Computed values

| compound | symmetry | system | theory | remark | result |
|---|---|---|---|---|---|
| NiSi | Pnma | randomly placed P atoms on Si sites, 12.0 per 100 lattice sites, or 24% of the Si sites, atoms at rest, averaged over directions | LDA + Kubo-Greenwood on PBEsol geometries | not checked against measurements | residual resistivity 25.9 μΩ cm; residual resistivity per defect concentration 2.2 μΩ cm per % of sites |
| the gas-phase dissociation NiCl2(SMe2) → NiCl(SMe2) + Cl | - | - | ωB97M-V//ωB97X-D3(BJ) | not checked against measurements | bond dissociation energy at 0 K 3.16 eV |
| Si(111), with one H on each top Si atom | - | etch step (*Si)SiBr3 + H2O(g) → *SiH + SiBr3(OH)(g) (H2O breaking the last Si-Si back bond), 1.15 nm² cell | r²SCAN+rVV10 | - | Si-O distance at the transition state (a bond that the reaction forms) 1.76 Å; Si-H distance at the transition state (a bond that the reaction forms) 2.04 Å; O-H distance at the transition state (a bond that the reaction breaks) 1.06 Å; Si-Si distance at the transition state (a bond that the reaction breaks) 3.17 Å; lower bound on the transition state's imaginary frequency 381 cm-1 |
| amorphous HfO2 on amorphous Al2O3 | - | O atom (bonded to 1 Al at 1.78 Å and 3 Hf at 2.02 to 2.76 Å; 2.2 Å from the defect's centre; 0.5 Å into the amorphous HfO2 from the interface) at an O vacancy (charge 0; 1.7 Å into the amorphous HfO2 from the interface) in a stack | PBEsol ΔSCF on HSE06 geometries | atoms' shifts narrowly missed their lab check; one small model of the interface | core-level O 1s binding-energy shift (relative to the mean line inside the amorphous HfO2 without the defect) 0.57 eV; initial-state part of the O 1s shift (relative to the mean line inside the amorphous HfO2 without the defect) 0.38 eV; final-state (screening) part of the O 1s shift (relative to the mean line inside the amorphous HfO2 without the defect) 0.19 eV |
| dissociation of cyclo[CH(SiH₃)CHCHCHCH]* into cyclo[CH(SiH₂)CHCHCHCH]* and H* on the Si-terminated IrSi(011) surface (axes b < a < c) | - | - | harmonic transition-state theory on rev-vdW-DF2 | this method missed its lab check on barriers; it probably has a faster way to split; DFT didn't follow the whole path | log10 of the forward rate constant in s⁻¹ (200 °C) 4.7; log10 of the forward rate constant in s⁻¹ (300 °C) 6.0; log10 of the forward rate constant in s⁻¹ (400 °C) 6.9; log10 of the backward rate constant in s⁻¹ (300 °C, per site at unit coverages) -5.9; log10 of the reaction probability per collision from the gas (300 °C) 0.0 |
| gas-phase reaction B(nPr)Cl2 → BHCl2 + propene | - | - | PBE0-D3(BJ) | the same calculation in ωB97M-V missed its lab check | activation enthalpy at 298 K (one step) 151.5 kJ/mol; activation entropy at 298 K and 1 bar (one step) -11 J/(mol K) |
| 4H-silicon carbide | - | S-O pair (S_C–O_C), 4H polytype, charge +1, C1 symmetry | RPBE at r²SCAN's lattice | may depend on the cell's size and k-points | mean distance from O to 2 Si neighbours (for the defect's O) 1.797 Å |
| single adatom of Mn on a one-layer-thick MoS₂ sheet | - | - | transition-state theory on PBEsol with r²SCAN+rVV10's prefactor | the same calculation in r2SCAN+rVV10 missed its lab check on barriers; assumes that the spin changes freely along the path; functionals disagree on its spin | rate per path of hopping in the easiest direction (25 °C) 38 s⁻¹; rate per path of hopping in the easiest direction (100 °C) 6300 s⁻¹; rate per path of hopping in the easiest direction (250 °C) 2.1e+06 s⁻¹; rate per path of hopping in the easiest direction (400 °C) 5.4e+07 s⁻¹ |
| ZB indium phosphide | - | H replacing P (H_P), charge +2, H relaxed off the site | PBEsol | - | on-site force constant of H (softest direction) 1.1 eV/Å²; on-site force constant of H (intermediate direction) 1.5 eV/Å²; on-site force constant of H (stiffest direction) 2.5 eV/Å² |
| Si–O bond cleavage in Si(OH)₃-OGa(OH)₂(H₂O) (gallium silicate cluster model) by H₃PO₄ in aqueous solution | - | 3 further explicit waters, etchant at 1 mol/L, an alternative to the lowest path found, associative path | ωB97M-V/C-PCM//B3LYP-D4 | this method missed its lab check; the metal has fewer neighbors than in many solids, so may react far more easily than its film; the metal may hold too few waters; forms with a further bridge, which can be much lower, were left out | Gibbs energy barrier at 25 °C (largest rise from the reactants or any minimum reached first) 73.1 kJ/mol |
| monoclinic hafnium oxide | P2₁/c, No. 14 | vacancy-In pair (V_O–In_Hf), charge +1, on the O site with 3 Hf at 2.04 to 2.14 Å | r2SCAN | - | Bader charge of O (one atom 2.1 Å from the defect's centre) -1.28 e; Bader charge of O (one atom 2.2 Å from the defect's centre) -1.28 e; Bader charge of O (one atom 2.3 Å from the defect's centre) -1.32 e; Bader charge of O (one atom 2.4 Å from the defect's centre) -1.33 e; Bader charge of Hf (one atom 2.8 Å from the defect's centre) 2.61 e; Bader charge of O (one atom 2.9 Å from the defect's centre) -1.31 e |
| wurtzite AlN | P63mc | H migration by the interstitial mechanism, path: the lowest for long-range travel along one line, charge -1 | PBEsol | not checked against measurements | lowest principal value of the saddle's elastic dipole less the ground state's orientation average (positive if it expands the crystal) -9.6 eV; middle principal value of the saddle's elastic dipole less the ground state's orientation average (positive if it expands the crystal) 6.6 eV; highest principal value of the saddle's elastic dipole less the ground state's orientation average (positive if it expands the crystal) 6.6 eV |